Calculated properties

compound, functional, remark, 298 K activation enthalpy for the singlet channel measured from the separated-reactant asymptote [kJ/mol]
the gas-phase ligand exchange GeH2Cl2 + SiH4 → GeH3Cl + SiH3Cl, CCSD(T)//ωB97X-D3(BJ), "not checked against measurements; its basis overbinds saddles with such heavy atoms, so the barrier is probably too low", 168.6
gas-phase ligand-exchange reaction GaF3 + SiH(CH3)3 → GaHF2 + SiF(CH3)3, r²SCAN-D4//ωB97X-D3(BJ), not checked against measurements, -30.3
the gas-phase protolysis Ta(OH)Cl4 + H2O → Ta(OH)2Cl3 + HCl, CCSD(T)//ωB97X-D3(BJ), "the same calculation in ωB97M-V missed its lab check on activation energies; its basis overbinds saddles with such heavy atoms, so the barrier is probably too low", 0.7
reaction of TaCl4I with HI to form TaCl3I2 and HCl in the gas phase, PBE0-D3(BJ)//ωB97X-D3(BJ), the same calculation in ωB97M-V missed its lab check on activation energies, 13.1